Tm2CS (space group R-3m)
functional: r²SCAN+rVV10
G: 93 GPa
elastic modulus: 224 GPa

Ta4ReN3 (space group P-6m2), (10-10) surface
functional: r2SCAN
γ_surf: 2.5 J/m^2

ZnNi9O12H8F4 (space group P2/m)
functional: r²SCAN+U
calculated band gap E_g: 2.9 eV

V2AgKF12 (space group R-3)
functional: r2SCAN
volume: 13 Å³/atom

CrNb2BC2 (space group Cmcm)
functional: r2SCAN
compression modulus: 288 GPa

FeTaSb7(BF4)7F36 (space group Pm), (11-1) surface
functional: r²SCAN+rVV10
γ_surf: 0.2 J/m^2

Zn2Ni12CoRe (space group P4/mmm)
functional: r2SCAN
calculated band gap E_g: 0.0 eV

Gd3O4 (space group P-3m1)
functional: r2SCAN
formation energy from the elements: -3.5 eV/atom

ZnCu3Ni12V4 (space group P2_1/m)
functional: r2SCAN
G: 91 GPa
elastic modulus: 241 GPa

V3Si5As (space group C2), (20-1) surface
functional: r²SCAN+rVV10
γ_surf: 1.9 J/m^2

Sc21KB24Sb6N6 (space group P-62m)
functional: PBEsol
mass density: 4.41 g/cm³
ΔE vs. competing phases: 31 meV per atom
Fermi-level density of states: 0.27 per eV per atom

Fe2O3(20-1) (space group C2/m)
functional: r2SCAN
γ_surf: 0.7 J/m^2
measured: Fe2O3 (haematite, R-3c): mean surface energy 1.357 J/m² (surface free energy in vacuo)

TiPbBa2O6 (space group Cm)
functional: r2SCAN
mass density: 7.29 g/cm³
ΔE vs. competing phases: 18 meV per atom
cohesive energy: 5.51 eV/atom

Hg2V9B16 (space group P-3m1)
functional: r2SCAN
area-weighted mean surface energy from the Wulff construction: 1.05 J/m^2
Wulff area fraction of the main facet family: 74 %
flatness of the Wulff polyhedron: 6.03
elongation of the equilibrium morphology: 1
degree of sphericity of the equilibrium crystal habit: 0.57
E_form (5 nm NP): -0.555 eV/atom

Ti8C2N5 (space group P4_12_12)
functional: r2SCAN
volume: 10 Å³/atom

GaFe2Pa (space group Fm-3m)
functional: r2SCAN
volume: 16 Å³/atom

Gd3Ni2B2N3 (space group I4/mmm)
functional: r2SCAN
compression modulus: 181 GPa

Mo4Ag12O17 (space group P2/m), element: O
functional: r²SCAN+U
energy to create one oxygen vacancy on a crystal facet: -0.12 eV

Al3Sc2Y3O12 garnet
functional: r2SCAN
G: 92 GPa
elastic modulus: 234 GPa

CuLiSiS3 (space group Cc)
functional: HSE06
calculated direct band gap: 3.15 eV

MnFe2Si(112) (space group P4_2/mmc)
functional: RPBE
remark: on (112), next to Fe and Mn
activation barrier E_a for dissociating gaseous N2 on the surface, calculated with the RPBE functional: 0.45 eV
dissociation barrier of adsorbed N2 (RPBE): 0.83 eV
RPBE transition-state energy for N2 dissociation: 0.45 eV
RPBE dissociative adsorption energy of N2 (adjacent fragments): -1.39 eV

Al5ZnTiAs7 (space group P1)
functional: r²SCAN+rVV10
volume: 23 Å³/atom

L10 PtMn(102)
functional: r2SCAN
electron work function: 4.1 eV

GaPd2Mg(110) (space group Fm-3m)
functional: r2SCAN
electron work function: 4.4 eV